Calculated properties

Cu₃Co₃Fe₂ in P4mm by DFT (PBE) → volume 11.6 Å³/atom
ScHfMg₂Ca₂Ge₄ in Amm2, -1.6% biaxial strain in the (001) plane by DFT (PBEsol) → longest Ge–X distance (X = first-shell neighbor) 2.993 Å, out-of-plane strain normal to (001) 0.777 %
Li2BiNbO6 in R-3 by PW91 → directional harmonic mean hole mass ⟨1/mh*⟩⁻¹ 2.146 m0
Mo₃CrO₁₂ in Pm, on the lattice of WMo3O12 by HSE03 (remark: doubtful) → calculated band gap Eg 1.74 eV